Computed values

| formula | symmetry | case | theory | remark | result | observed |
|---|---|---|---|---|---|---|
| rhombohedral titanium (Ti) | R-3m | (11-20) surface, d_slab = 4.3 Å | HSE12s | doubtful: it includes the strain energy of another functional's geometry | E_surf 2.08 J/m^2 | Ti (P63/mmc): mean surface energy 1.7 J/m² |
| rhombohedral MgNi2In4 | R-3m | - | r²SCAN+SOC | - | near-Fermi-level density of states (DOS, window half-width ≈ 0.4 eV) 0.466 states/eV per atom | - |
| trigonal YGaN2 | P3m1 | (11-20) surface, d_slab = 5.3 Å | hybrid DFT (HSE06) | - | avg. NN distance rNN 1.969 angstrom; separation of the film's two opposite outermost atomic planes 3.790 angstrom; min. internuclear distance 1.852 angstrom | - |
| half-Heusler ZrIrAs | F-43m | - | DFT (r2SCAN) | - | ΔEf -1.07 eV per atom | - |
| Au5Ag | P4/mmm | neutral Au vacancy (site 2 of 3), 24-atom cell, Ag-rich | r²SCAN+SOC | doubtful: it includes the strain energy of another functional's geometry | defect formation energy 0.47 eV | - |
| tetragonal Y4ScS5 | I4/mmm | neutral vacant sulfur site (VS) (next to 6 Y), 50-site supercell | hybrid DFT (HSE06) | - | near-Fermi-level density of states (DOS, window half-width ≈ 0.4 eV) 0.409 states/eV per atom | - |
| rhombohedral Ga3As2Sb | R3 | neutral vacant gallium site (VGa) (site 4 of 4), 24-site supercell | PBE0 | doubtful: the moment doesn't fit the electron count, so bands are partly filled on this k-mesh | net spin magnetisation per cell 0.750 Bohr magnetons; largest single-site spin moment (m_max) 0.137 Bohr magnetons | - |
| double perovskite Sr2YSbO6 | - | sulfur substitutional on oxygen (SO) (site 3 of 3), site fraction 1/24 | r²SCAN+D3(BJ) | - | calculated maximum gap around the Fermi energy 4.247 eV; calculated HOMO-LUMO energy gap ΔEHL 4.247 eV | - |
| Hf2Ru6C | Fm-3m | (111) surface, 18.3 Å film | hybrid DFT (HSE06) | - | calculated band gap 0.00 eV | - |
| monoclinic Sn3PtS5Te3 | Cm | indium substitutional on tin (InSn) (site 1 of 3), site fraction 1/6 | rVV10 | - | near-Fermi-level density of states (DOS, window half-width ≈ 0.4 eV) 0.253 states/eV per atom | - |
| cubic TiNb2Mo | Fm-3m | tin substitutional on niobium (SnNb), site fraction 1/32 | r²SCAN+rVV10 | - | near-Fermi-level density of states (DOS, window half-width ≈ 0.4 eV) 1.281 states/eV per atom | - |
| rhombohedral Ag4In | R-3m | (10-11) surface, d_slab = 10.3 Å | HSEsol | doubtful | near-Fermi-level density of states (DOS, window half-width ≈ 0.2 eV) 0.238 states/eV per atom | - |
| tetragonal RuIr5Ga4 | P4/mmm | (110) surface, d_slab = 8.0 Å | SevenNet-l3i5 (machine-learned potential) | - | E_surf 1.66 J/m^2 | - |
| rhombohedral ScInO3 | R3 | tin substitutional on indium (SnIn) (site 1 of 2), site fraction 1/8 | hybrid DFT (HSE06) | - | ΔE_sub 1.89 eV | - |
| Al3P2Sb | Imm2 | (010) surface, 12.1 Å film | hybrid DFT (HSE06) | - | IP 5.09 eV | - |
| monoclinic niobium(IV) telluride | - | - | HSE12s | - | near-Fermi-level density of states (DOS, window half-width ≈ 0.4 eV) 0.335 states/eV per atom | - |
| monoclinic ZrSn2PtSe8 | C2 | - | rVV10 | - | ΔEf -0.53 eV per atom | - |
| tetragonal ScNi2P2 | I4/mmm | - | PET-OMat-S (machine-learned potential) | - | ΔEf -0.95 eV per atom | - |
| WTi2C2Si | P3m1 | Mn substituting for Ti (site 3 of 4), 1 in 16 | r²SCAN+rVV10 | doubtful: the cells may differ in a second way, such as a distortion that only some of them made, so their differences needn't come from the stated change | near-Fermi-level density of states (DOS, window half-width ≈ 0.4 eV) 0.384 states/eV per atom | - |
| triclinic Be2AlGaSi2N6 | P1 | - | SevenNet-l3i5 (machine-learned potential) | - | S-wave velocity of the polycrystalline material 5.999 km s⁻¹; ΘD (elastic) 939.2 K | - |
| rhombohedral YLuO3 | R-3 | - | HSEsol | - | calculated band gap 5.89 eV | - |
| orthorhombic MgCd3Te4 | Pmm2 | - | DFT (r2SCAN) | - | cell parameter a 4.629 angstrom; lattice parameter b 9.243 angstrom; c lattice constant 6.521 angstrom | - |
| trigonal SnSi4C3Ge2 | P3m1 | arsenic substitutional on carbon (AsC) (next to 1 Si), site fraction 1/9 | DFT (LDA) | - | near-Fermi-level density of states (DOS, window half-width ≈ 0.4 eV) 0.179 states/eV per atom | - |
| InFeTa2O8 | Cm | - | LAK | - | net spin moment 0.42 μB/atom | - |